IrNi₃ in No. 221 | SevenNet-l3i5 (machine-learned potential) | average volume per atom: 12 A^3/atom
O₂Rh in No. 136, neutral V_Rh, 24 atoms/cell | r2SCAN | average displacement of first-nearest-neighbor atoms away from the defect site: 0.079 Å | max. displacement of host atoms: 0.111 Å